First-principles data

1. Bi2Si3O9 in P63/m, at 8 GPa: PBEsol harmonic mean of the directional hole effective masses 1.247 m₀
2. Al7As4Sb3 in R3, +2.4% [0001] uniaxial strain, lateral dimensions fixed: mTASK harmonic mean of the directional hole effective masses 0.290 m₀
3. zinc-blende beryllium sulfide, (001) plane strained biaxially by +1%: r2SCAN electron band mass 0.37 m₀
4. barium gallium oxide BaGa4O7 in Pmn21, (001) plane strained biaxially by +1%: r2SCAN electron band mass 0.35 m₀
5. SrMoS4 in I41/amd: LAK harmonic mean of the directional hole effective masses 2.224 m₀
6. high-pressure clinoenstatite (MgSiO3) in C2/c: HSE06 theoretical band gap Eg 6.57 eV [lab value: MgSiO3 (enstatite, Pbca): band gap = 8.8 eV (300 K, normal-incidence specular reflectance)]
7. MgGe12, sheet: LDA work function 4.66 eV
8. MnCu3Fe6Al6 in C2: r2SCAN (remark: doubtful: the cells may be in different spin or electronic states, so their differences needn't come from the stated change) net magnetic moment μ 0.56 μB/atom